Q: What does r2SCAN-L give for K<sub>2</sub>TeCl<sub>4</sub>I<sub>2</sub> (space group I4/m)?
A: The computed band gap is 1.99 eV.

Q: What does HSE06 give for cubic Laves phase Cr<sub>2</sub>Ta?
A: The lowest optical phonon at the zone centre (negative if imaginary) is 153.1 cm⁻¹.

Task: estimate the optB88-vdW result for Zr4Sn2CN (space group P-3m1).
Answer: density of states within about 0.2 eV of the Fermi level 0.411 states/eV per atom

Q: What does PBEsol give for ordered Mg<sub>0.25</sub>Zn<sub>0.75</sub>S<sub>0.5</sub>Se<sub>0.5</sub> (space group R3m) (+1% uniaxial strain along [0001], other dimensions held)?
A: The static dielectric constant is 9.2.

Q: What does HISS give for Ni3AuSn2 (space group P6/mmm)?
A: The computed band gap is 0.00 eV.

Q: What does r2SCAN give for Ga4NP3 (space group R3m) (remark: without LO-TO splitting)?
A: The highest zone-center phonon frequency is 592 cm⁻¹.

Q: What does r2SCAN give for Ni<sub>3</sub>Ir<sub>3</sub>Fe<sub>3</sub>VNb<sub>2</sub> (space group P-1) (remark: doubtful)?
A: The mean distance from Nb to its 12 nearest neighbours is 2.657 Å.

Q: What does HSE06 give for CdK<sub>2</sub>GeS<sub>4</sub> (space group C2)?
A: The transverse speed of sound in a polycrystal is 1.720 km/s and the elastic Debye temperature is 190.5 K.